Computed values

Formula; System; Method; Remark; Result
Mg substituting for Ga at the 180° domain wall on (101̄0) in wurtzite GaN; inversion domain boundary of zigzag IDB* type, charge state -1, wall area per defect 197 Å²; HSE06 on r2SCAN+rVV10 geometries; "not checked against measurements; uncorrected for its images' field, which can attract the wall"; "Eb to the domain wall (positive if attractive) 0.094 eV; magnitude of ΔE between the domains on either side of the wall 0.000 eV"
the reaction CHNH* → CH* + NH* on Si-terminated tetragonal MoSi2(112); -; optB88-vdW//rev-vdW-DF2; "not checked against measurements; the surface itself rearranges"; reaction energy with each species adsorbed separately -1.34 eV